Computed values

| crystal | system | method | remark | result |
|---|---|---|---|---|
| Ca,Nb-codoped polar orthorhombic HfO₂ (Pca2₁) with 3.12% Ca and 6.25% Nb on the cation sites | zero external stress, single Hf₂₉Nb₂CaO₆₄ SQS cell, concerted ferroelectric switching via tetragonal geometry | DFT (LDA) | the same calculation in r2SCAN+rVV10 missed its lab check; real films switch at far lower fields | intrinsic coercive field from the path's steepest slope (forward) 16.6 MV/cm; intrinsic coercive field from the path's steepest slope (backward) 16.6 MV/cm |
| added V atom in a-TiN | relaxation started from the biggest holes in the network, averaged over sites | DFT (r2SCAN) | not checked against measurements; a learned potential made the glass; an estimate, as the glass settled further at some sites | solution energy (against bulk V) -0.14 eV |
| bond scission of adsorbed CCHCHCHCO that gives CCHCHCHC* and O* on iridium (100) | - | RPBE//rev-vdW-DF2 | - | activation barrier from the adsorbed reactant 0.71 eV |
| a single Ni adatom on bare RuO2(110) | unreacted with the surface | DFT (PBEsol) | the same calculation in r2SCAN+rVV10 missed its lab check; includes a change of the slab's own moment; the slab's magnetism may be an artefact | binding energy against the free atom (positive if bound) 3.70 eV |
| elementary step chd* → cyclo[CH₂CHCHCHCHCH]* + H* on Mo(110) with coadsorbed CH₂CHCH₂ at 2.7 per nm² | 1.12 nm² cell, chd: 1,3-cyclohexadiene | harmonic transition-state theory on r²SCAN+rVV10//rev-vdW-DF2 | the same calculation in rev-vdW-DF2 missed its lab check on clean surfaces' barriers; the layer rearranges into a higher form than its reference, and a lower one may exist; may be too fast, as any rise to the separated fragments isn't counted | log10 of the forward rate constant in s⁻¹ (200 °C) 12.8; log10 of the forward rate constant in s⁻¹ (300 °C) 12.9; log10 of the forward rate constant in s⁻¹ (400 °C) 12.9 |
| Al–N(CH₃)₂ bond cleavage in Al(N(CH₃)₂)(CH₃)₂* to Al(CH₃)₂* + N(CH₃)₂* on the Al-terminated (110) surface of D023-ZrAl₃ | - | RPBE//rev-vdW-DF2 | - | activation barrier from the adsorbed reactant 0.90 eV; energy of the transition state relative to the gas-phase reactant 0.11 eV |
| GaN(0001), with OH on three in four of the top Ga atoms and H2O on the rest | In atom (in C2H6In; bonded to 2 C, and to 2 O of the surface) of the adsorbed product of the step O-H* + InMe3 → O-InMe2* + CH4, coverage 0.95 per nm² | PBEsol ΔSCF on r²SCAN+rVV10 geometries | not checked against measurements; the slab has an unscreened polarization field; the surface is metastable, as it has a lower form; the product may have lower forms | core-level In 3d5/2 binding-energy shift (relative to In bonded to 3 C in gaseous InMe3) -1.01 eV |
| coherent, periodic multilayer of rock-salt-type MgO and BeO with layers parallel to (001) | 2 and 1 cation planes in turn, stress-free, space group Cm, pseudocubic axes a ≤ b | DFT (PBEsol) | the same calculation in PBEsol on the r2SCAN+rVV10 structure missed its lab check; the rock-salt cell is probably only metastable; functionals give different forms of the rock-salt cell | optical permittivity along a 3.16; optical permittivity along b 3.16; optical permittivity along c 3.20 |
| a-Ga-Zn-O (cation ratio Ga:Zn = 1:2) | Zn atom (bonded to 4 O; 3.82 Å from the defect) at an O vacancy (charge 0; the missing O was bonded to 2 Ga and 2 Zn; nearest metals Ga at 1.5 Å, Zn at 1.5 Å, Ga at 1.9 Å, Zn at 2.9 Å and Ga at 3.5 Å) | DFT (r2SCAN) | not checked against measurements; a learned potential made the glass; with the core hole its sign may differ | initial-state Zn 1s binding-energy shift (relative to its element's mean in the defect-free film) 0.00 eV; initial-state Zn 1s binding-energy shift (relative to the same atom without the defect) -0.12 eV |
| LaLuO₃ perovskite | film with 0% equibiaxial strain in the (110) plane, P-1 symmetry, axes apc ≤ bpc, monodomain, cell fully clamped, 0 K | DFT (PBEsol) | not checked against measurements | lowest principal static permittivity 27.1; middle principal static permittivity 30.6; highest principal static permittivity 38.1 |
| gaseous Mg(NHMe)(NEtMe)⁻ | doublet, anion of: (ethylmethylamido)(methylamido)magnesium | ωB97X-D3(BJ) | - | zero-point energy 4.391 eV |
| w-aluminium nitride | complex formed by a native N interstitial and a Si-for-Al substitution, charge +1, spin 1/2, about Cs symmetry, nucleus: Al with 5 N at 1.90 to 2.17 Å, 2.17 Å from the atom with the most spin | PBEsol on HSE06 geometries | the sign means little, as η is near 1 | quadrupole coupling eQVzz/h of ²⁷Al -3.27 MHz |